Relaxed structures from a DFT study of Cu on Zn's site at the S core of the 30° Shockley partial in ZnS (F-43m)

They can include metastable forms and reference structures, such as a clean host or a free molecule. Learned potentials proposed many of the starting structures, and made any amorphous part.

The defect in the dipole's cell (CuS288Zn287, charge +2, net moment 1 μB), relaxed in r2SCAN:
576
Lattice="20.4859 -18.6917 0.9476 19.2474 18.6917 -1.1336 0 0 15.2456" pbc="T T T"
Zn 12.661 9.669 -0.459
Zn 25.897 9.764 -0.531
S 12.689 12.026 -0.46
S 25.895 12.081 -0.496
S 21.549 5.833 -0.363
Zn 17.112 6.585 -0.362
Zn 23.728 6.638 -0.425
S 17.099 8.922 -0.399
S 23.711 8.96 -0.446
Zn 19.301 9.711 -0.396
S 19.319 12.046 -0.38
Zn 14.908 12.793 -0.389
Zn 21.519 12.846 -0.41
Zn 21.61 3.506 -0.276
S 21.569 15.18 -0.349
Zn 17.18 15.932 -0.304
S 24.027 -0.4 -0.068
Zn 19.593 0.386 -0.077
Zn 26.157 0.444 -0.102
S 17.413 -0.398 -0.047
Zn 13 0.365 -0.021
S 22.012 -3.501 0.105
Zn 17.561 -2.725 0.113
Zn 24.206 -2.738 0.121
S 15.374 -3.501 0.202
S 28.755 -3.447 0.221
Zn 15.441 -5.828 0.268
Zn 28.741 -5.832 0.309
S 13.247 -6.605 0.399
Zn 11.016 -2.702 0.377
Zn 8.847 -5.843 0.542
Zn 30.994 -2.779 0.539
S 35.444 -3.551 0.625
S 8.842 -3.53 0.604
Zn 4.522 -2.697 0.726
Zn 9.093 0.419 0.722
S 4.634 -0.358 0.838
S 31.182 -0.4 0.806
S 37.78 -0.418 0.758
Zn 35.611 0.379 0.801
Zn 2.449 0.416 0.905
S 35.75 2.708 0.981
Zn 4.846 3.533 1.034
S 9.341 2.75 1.104
Zn 31.47 3.609 1.111
S 31.444 5.907 1.181
Zn 7.102 6.628 1.236
Zn 29.258 0.633 1.315
S 29.255 2.878 1.345
Zn 11.589 3.408 1.441
S 11.565 5.771 1.416
Zn 27.017 6.695 1.353
S 27.011 9.003 1.365
Zn 24.812 12.879 1.42
S 24.85 5.862 1.478
Zn 13.774 6.555 1.497
Zn 20.429 6.609 1.54
S 13.777 8.905 1.455
S 20.412 8.941 1.508
Zn 15.986 9.685 1.504
Zn 22.605 9.742 1.465
S 16.012 12.029 1.516
S 22.618 12.072 1.488
Zn 18.22 12.817 1.53
S 16.11 2.705 1.611
S 22.731 2.719 1.639
Zn 18.302 3.487 1.639
Zn 24.883 3.546 1.556
S 18.236 5.82 1.551
S 18.275 15.156 1.592
Zn 20.484 15.962 1.567
S 20.724 -0.4 1.835
S 27.33 -0.382 1.83
Zn 16.28 0.38 1.849
Zn 22.892 0.396 1.817
S 14.099 -0.397 1.925
S 23.102 -15.942 2.002
S 18.683 -3.506 2.02
S 25.363 -3.487 2.042
Zn 20.872 -2.731 1.994
Zn 18.709 -15.178 2.056
S 18.765 -12.848 2.127
S 25.369 -12.82 2.105
Zn 20.969 -12.055 2.097
S 20.991 -9.72 2.123
Zn 23.194 -8.942 2.126
S 23.191 -6.6 2.095
Zn 18.749 -5.837 2.101
Zn 25.395 -5.841 2.13
Zn 27.572 -2.751 2.089
Zn 14.249 -2.719 2.105
Zn 14.407 -12.027 2.214
S 27.619 -9.717 2.189
Zn 16.586 -8.937 2.174
S 16.553 -6.611 2.165
S 29.853 -6.613 2.232
S 14.385 -9.711 2.262
Zn 29.839 -8.98 2.281
Zn 12.132 -5.802 2.308
S 12.067 -3.479 2.315
Zn 9.966 -8.922 2.39
S 9.947 -6.608 2.438
Zn 32.078 -5.886 2.388
S 32.115 -3.524 2.447
Zn 34.355 -2.775 2.532
Zn 7.813 -2.688 2.531
S 5.606 -3.482 2.619
S 7.963 -0.348 2.634
S 34.486 -0.426 2.694
Zn 5.775 0.43 2.737
Zn 32.357 0.428 2.733
Zn 38.9 0.39 2.665
S 1.351 -0.391 2.803
Zn 34.698 3.522 2.894
S 32.483 2.738 2.998
S 5.948 2.761 2.95
Zn 8.187 3.518 3.002
S 8.216 5.855 3.146
Zn 30.346 6.687 3.101
S 28.14 5.934 3.246
Zn 28.117 3.645 3.263
Zn 10.448 6.564 3.302
S 10.458 8.925 3.256
Zn 25.896 9.769 3.28
S 25.895 12.087 3.318
S 12.744 2.66 3.395
S 14.903 5.794 3.416
S 21.548 5.834 3.449
Zn 17.106 6.579 3.45
Zn 23.728 6.64 3.386
S 17.098 8.918 3.413
S 23.711 8.962 3.366
Zn 12.672 9.682 3.354
Zn 19.299 9.709 3.415
S 12.695 12.036 3.352
S 19.319 12.045 3.431
Zn 14.914 12.798 3.421
Zn 21.519 12.846 3.4
S 26.006 2.75 3.465
Zn 14.949 3.453 3.493
Zn 21.609 3.507 3.536
S 21.571 15.18 3.463
Zn 17.184 15.935 3.502
S 19.432 2.711 3.558
S 24.027 -0.401 3.735
Zn 19.605 0.385 3.725
Zn 26.156 0.444 3.705
S 17.43 -0.404 3.75
Zn 12.946 0.343 3.82
S 19.795 -15.968 3.949
Zn 22.008 -15.169 3.916
S 22.012 -3.503 3.906
Zn 17.559 -2.732 3.917
Zn 24.206 -2.739 3.928
S 22.063 -12.833 3.997
Zn 17.682 -12.057 4.038
Zn 24.273 -12.051 4.012
S 24.304 -9.708 4.035
Zn 19.886 -8.947 4.028
S 19.868 -6.613 4.002
S 26.527 -6.586 4.048
Zn 22.065 -5.841 3.993
S 15.374 -3.513 4.004
S 28.755 -3.445 4.032
S 15.478 -12.848 4.102
S 17.686 -9.73 4.068
Zn 26.514 -8.942 4.089
Zn 15.441 -5.837 4.072
Zn 28.741 -5.829 4.12
Zn 13.279 -8.927 4.172
S 13.245 -6.607 4.195
S 11.076 -9.696 4.281
Zn 11.023 -2.703 4.287
Zn 8.847 -5.835 4.358
S 8.843 -3.519 4.431
S 35.448 -3.547 4.434
Zn 30.994 -2.777 4.35
Zn 4.525 -2.702 4.54
S 4.659 -0.365 4.641
S 31.181 -0.4 4.616
S 37.783 -0.415 4.557
Zn 9.035 0.421 4.588
Zn 35.612 0.381 4.607
Zn 2.467 0.41 4.708
S 11.077 -0.494 4.784
S 35.751 2.71 4.788
S 9.274 2.738 4.946
Zn 4.837 3.525 4.864
Zn 31.468 3.603 4.92
S 31.443 5.9 4.989
Zn 7.108 6.622 5.049
Zn 29.256 0.629 5.124
S 29.253 2.875 5.155
Zn 11.534 3.381 5.231
S 11.555 5.752 5.228
Zn 27.017 6.691 5.163
S 27.008 8.998 5.175
Zn 24.803 12.868 5.234
S 24.849 5.861 5.288
Zn 13.763 6.544 5.307
S 13.774 8.896 5.267
S 20.407 8.937 5.32
Zn 15.982 9.678 5.315
Zn 22.6 9.736 5.277
S 16.009 12.023 5.327
S 22.61 12.066 5.301
Zn 18.216 12.813 5.34
S 16.107 2.693 5.423
S 22.735 2.719 5.448
Zn 18.298 3.485 5.45
Zn 24.885 3.546 5.366
S 18.232 5.816 5.364
Zn 20.425 6.606 5.352
S 18.267 15.153 5.401
Zn 20.474 15.959 5.374
S 20.741 -0.402 5.637
S 27.327 -0.383 5.64
Zn 22.906 0.396 5.624
Zn 16.356 0.369 5.667
S 23.101 -15.947 5.817
S 18.697 -3.513 5.817
Zn 20.883 -2.733 5.799
S 14.207 -0.433 5.759
Zn 18.713 -15.178 5.86
S 18.764 -12.847 5.936
S 25.376 -12.827 5.916
Zn 20.969 -12.055 5.905
S 20.988 -9.719 5.933
Zn 23.193 -8.942 5.937
S 23.189 -6.6 5.906
Zn 18.755 -5.844 5.905
Zn 25.393 -5.84 5.944
S 25.361 -3.487 5.854
Zn 27.57 -2.752 5.9
Zn 14.294 -2.747 5.934
Zn 14.409 -12.045 6.017
S 27.62 -9.72 6.003
Zn 16.59 -8.951 5.978
S 16.563 -6.628 5.962
S 29.852 -6.609 6.045
S 14.391 -9.733 6.053
Zn 29.838 -8.975 6.095
Zn 12.158 -5.873 6.136
Zn 9.966 -8.936 6.201
S 9.951 -6.622 6.249
Zn 32.078 -5.883 6.2
S 12.124 -3.561 6.184
S 32.116 -3.522 6.258
Zn 34.356 -2.773 6.342
S 5.591 -3.495 6.441
Zn 7.793 -2.707 6.354
S 7.905 -0.371 6.516
S 34.488 -0.425 6.501
Zn 32.357 0.426 6.544
Zn 38.89 0.391 6.468
S 1.338 -0.393 6.595
Zn 5.724 0.418 6.581
Zn 34.697 3.52 6.703
S 5.924 2.75 6.787
S 32.482 2.736 6.809
Zn 8.157 3.503 6.855
Zn 30.344 6.671 6.911
S 8.21 5.84 6.966
Zn 28.117 3.638 7.074
S 28.136 5.926 7.057
Zn 10.441 6.557 7.11
S 10.455 8.917 7.067
Zn 25.893 9.755 7.09
S 25.888 12.073 7.13
S 12.709 2.603 7.214
S 14.888 5.772 7.227
Zn 23.728 6.636 7.197
S 17.089 8.907 7.225
S 23.706 8.957 7.177
Zn 12.668 9.678 7.163
Zn 19.29 9.7 7.227
S 12.692 12.032 7.162
S 19.308 12.037 7.243
Zn 14.91 12.796 7.231
Zn 21.506 12.836 7.212
S 26.006 2.747 7.277
Zn 14.934 3.43 7.299
Zn 21.617 3.509 7.345
S 21.548 5.834 7.259
Zn 17.094 6.566 7.261
S 21.546 15.17 7.274
Zn 17.178 15.934 7.312
S 19.441 2.712 7.365
Zn 19.657 0.39 7.539
Zn 26.157 0.441 7.518
S 17.499 -0.415 7.561
S 24.028 -0.401 7.55
Zn 21.999 -15.167 7.725
S 22.012 -3.501 7.719
Zn 17.606 -2.743 7.728
Zn 24.206 -2.74 7.742
Zn 13.122 0.348 7.657
S 19.787 -15.966 7.759
S 22.063 -12.831 7.807
Zn 17.68 -12.059 7.848
Zn 24.274 -12.052 7.821
S 24.303 -9.709 7.846
Zn 19.883 -8.947 7.839
S 19.866 -6.613 7.816
Zn 22.064 -5.84 7.805
S 15.436 -3.555 7.806
S 28.753 -3.445 7.844
S 15.476 -12.85 7.914
S 17.683 -9.731 7.881
Zn 26.516 -8.948 7.904
S 26.526 -6.591 7.862
Zn 15.469 -5.877 7.882
Zn 28.739 -5.83 7.934
Zn 13.295 -8.997 7.977
S 13.287 -6.69 7.994
S 11.075 -9.714 8.091
Zn 11.043 -2.911 8.132
Zn 8.843 -5.874 8.168
S 35.444 -3.549 8.245
Zn 30.994 -2.778 8.162
S 8.83 -3.55 8.251
Zn 4.494 -2.713 8.352
S 31.183 -0.401 8.429
S 37.779 -0.416 8.365
Zn 35.609 0.381 8.418
S 4.583 -0.377 8.455
Zn 2.408 0.413 8.517
Zn 8.856 0.42 8.478
S 35.745 2.71 8.601
Zn 4.813 3.529 8.691
Zn 31.468 3.599 8.733
S 9.273 2.701 8.789
S 31.443 5.895 8.803
S 10.977 -0.583 8.855
Zn 29.257 0.626 8.938
Zn 7.107 6.603 8.877
S 29.253 2.872 8.968
S 11.547 5.742 9.036
Zn 27.016 6.683 8.975
S 27.005 8.99 8.986
Zn 24.79 12.847 9.047
Zn 11.548 3.379 9.07
S 24.847 5.858 9.1
Zn 13.757 6.539 9.118
S 13.769 8.89 9.076
S 20.403 8.934 9.132
Zn 15.977 9.675 9.127
Zn 22.595 9.728 9.089
S 16.002 12.02 9.138
S 22.598 12.056 9.112
S 16.115 2.694 9.227
Zn 24.887 3.543 9.179
S 18.231 5.817 9.174
Zn 20.425 6.604 9.163
Zn 18.21 12.81 9.152
S 18.256 15.149 9.213
Zn 20.461 15.957 9.189
S 22.736 2.719 9.26
Zn 18.309 3.489 9.255
Zn 22.913 0.397 9.444
S 14.291 -0.468 9.508
S 20.749 -0.4 9.467
S 27.326 -0.385 9.454
Zn 16.43 0.385 9.452
S 23.079 -15.946 9.633
S 18.708 -3.514 9.646
Zn 20.892 -2.732 9.618
Zn 18.705 -15.176 9.67
S 18.76 -12.845 9.748
S 25.369 -12.827 9.73
Zn 20.966 -12.053 9.715
S 20.985 -9.717 9.745
Zn 23.191 -8.942 9.748
S 23.187 -6.599 9.719
Zn 18.76 -5.845 9.725
S 25.36 -3.489 9.668
Zn 14.361 -2.799 9.718
Zn 27.569 -2.753 9.713
Zn 14.411 -12.055 9.837
S 27.621 -9.735 9.819
Zn 16.591 -8.957 9.798
S 16.569 -6.633 9.791
Zn 25.393 -5.844 9.758
S 14.393 -9.744 9.884
Zn 29.836 -8.983 9.908
S 29.851 -6.616 9.856
Zn 12.186 -6.007 9.921
S 12.227 -3.706 9.924
Zn 9.963 -8.958 10.013
Zn 32.075 -5.888 10.011
S 9.953 -6.644 10.059
S 32.114 -3.525 10.07
S 5.553 -3.519 10.249
Zn 34.355 -2.775 10.154
Zn 7.742 -2.75 10.169
S 7.74 -0.414 10.32
S 34.489 -0.426 10.315
Zn 38.871 0.39 10.283
S 1.315 -0.396 10.416
Zn 5.599 0.437 10.396
Zn 32.358 0.425 10.358
Zn 34.697 3.52 10.52
S 5.907 2.75 10.604
S 32.482 2.736 10.623
Zn 8.164 3.457 10.725
Zn 30.345 6.671 10.725
S 8.209 5.802 10.793
Zn 28.117 3.638 10.887
S 28.137 5.926 10.87
Zn 10.437 6.541 10.93
S 10.451 8.904 10.878
Zn 25.897 9.76 10.903
S 25.897 12.079 10.938
S 11.055 -0.594 10.99
S 12.761 2.647 11.017
S 14.897 5.795 11.038
Zn 23.729 6.637 11.009
S 17.091 8.914 11.037
S 23.71 8.959 10.988
Zn 12.664 9.671 10.975
Zn 19.292 9.703 11.039
S 12.689 12.027 10.974
Zn 14.907 12.793 11.044
Zn 21.504 12.836 11.026
S 26.006 2.747 11.091
Zn 14.969 3.463 11.113
S 21.549 5.834 11.07
Zn 17.103 6.578 11.075
S 19.306 12.038 11.055
S 21.538 15.168 11.087
Zn 17.177 15.932 11.128
S 19.44 2.713 11.176
Zn 21.616 3.509 11.157
Zn 26.158 0.441 11.334
S 17.474 -0.407 11.392
S 24.029 -0.401 11.369
Zn 13.188 0.372 11.357
Zn 19.641 0.391 11.362
Zn 21.979 -15.163 11.538
S 22.013 -3.501 11.539
Zn 17.605 -2.735 11.548
S 19.772 -15.967 11.571
S 22.056 -12.829 11.618
Zn 24.266 -12.048 11.634
S 19.866 -6.612 11.636
Zn 22.064 -5.84 11.62
S 15.431 -3.538 11.643
Zn 24.207 -2.739 11.556
S 15.476 -12.85 11.737
Zn 17.68 -12.059 11.665
S 17.683 -9.73 11.702
S 24.301 -9.707 11.657
Zn 26.517 -8.959 11.719
Zn 19.883 -8.946 11.654
S 26.527 -6.6 11.674
Zn 15.465 -5.865 11.703
Zn 28.739 -5.835 11.745
S 28.753 -3.449 11.656
Zn 13.296 -8.991 11.809
S 13.286 -6.681 11.838
Zn 11.072 -2.904 11.757
S 11.077 -9.713 11.907
Zn 8.852 -5.856 11.979
S 8.856 -3.527 12.038
Zn 30.993 -2.78 11.974
S 35.442 -3.552 12.058
Zn 4.485 -2.715 12.171
S 31.183 -0.402 12.241
S 37.778 -0.417 12.187
Zn 8.912 0.38 12.167
Zn 35.608 0.379 12.234
S 4.549 -0.381 12.288
Zn 2.383 0.414 12.341
S 35.745 2.709 12.416
Zn 4.788 3.529 12.506
Zn 31.469 3.604 12.547
S 9.315 2.615 12.624
S 31.444 5.9 12.618
Zn 7.104 6.572 12.705
Zn 29.259 0.629 12.752
S 29.254 2.875 12.781
Zn 27.017 6.691 12.787
S 27.01 8.998 12.798
Zn 11.567 3.356 12.895
S 11.543 5.73 12.85
S 24.849 5.861 12.912
Zn 13.752 6.538 12.934
S 13.767 8.891 12.889
S 20.408 8.937 12.943
Zn 15.976 9.676 12.94
Zn 22.601 9.734 12.9
S 22.607 12.062 12.921
Zn 24.801 12.859 12.855
S 16.118 2.703 13.039
Zn 24.885 3.545 12.991
S 18.236 5.819 12.984
Zn 20.429 6.607 12.974
S 16.004 12.021 12.95
Zn 18.212 12.811 12.966
S 18.262 15.151 13.028
Zn 20.468 15.958 13.008
S 22.733 2.719 13.073
Zn 18.31 3.488 13.068
S 14.153 -0.414 13.311
S 20.734 -0.399 13.286
S 27.329 -0.384 13.267
Zn 16.327 0.379 13.263
Zn 22.9 0.397 13.259
S 23.059 -15.947 13.44
Zn 20.884 -2.731 13.436
Zn 18.704 -15.177 13.488
S 25.359 -12.826 13.54
Zn 20.966 -12.054 13.53
S 23.188 -6.599 13.531
Zn 18.755 -5.839 13.542
S 18.697 -3.507 13.47
S 25.361 -3.487 13.479
Zn 27.571 -2.752 13.525
Zn 14.29 -2.742 13.518
S 18.761 -12.846 13.563
S 27.622 -9.757 13.633
S 20.987 -9.718 13.558
Zn 16.589 -8.945 13.616
Zn 23.19 -8.941 13.56
S 16.562 -6.619 13.615
Zn 25.393 -5.841 13.565
Zn 14.41 -12.042 13.656
S 14.391 -9.729 13.714
Zn 29.834 -8.991 13.719
S 29.85 -6.623 13.667
Zn 12.161 -5.872 13.724
S 12.129 -3.559 13.694
Zn 9.967 -8.935 13.823
Zn 32.074 -5.891 13.823
S 9.955 -6.62 13.869
S 32.114 -3.528 13.882
S 5.581 -3.508 14.049
Zn 34.354 -2.777 13.967
Zn 7.776 -2.708 13.975
S 7.823 -0.388 14.069
S 34.488 -0.428 14.13
Zn 38.879 0.389 14.105
Zn 32.359 0.427 14.17
Zn 5.685 0.455 14.161
S 1.323 -0.395 14.251
Zn 34.698 3.523 14.334
S 32.483 2.738 14.436
S 5.952 2.779 14.367
Cu 8.182 3.462 14.491
Zn 30.347 6.688 14.536
S 8.199 5.764 14.623
Zn 28.117 3.645 14.698
S 28.14 5.934 14.682
Zn 10.421 6.526 14.742
S 10.447 8.896 14.689
S 12.777 2.677 14.833
S 14.909 5.806 14.847
S 26.006 2.75 14.902
Zn 14.972 3.47 14.925
S 10.941 -0.517 15.036
S 19.432 2.712 14.991
S 19.779 -15.968 15.387
Zn 21.987 -15.166 15.359
S 22.057 -12.83 15.432
Zn 24.266 -12.048 15.448
S 19.868 -6.612 15.446
Zn 22.065 -5.84 15.432
S 15.478 -12.847 15.55
Zn 17.682 -12.056 15.477
S 17.686 -9.728 15.513
S 24.301 -9.706 15.467
Zn 19.886 -8.946 15.467
Zn 26.514 -8.947 15.518
S 26.528 -6.591 15.48
Zn 13.28 -8.926 15.618
S 11.076 -9.695 15.718
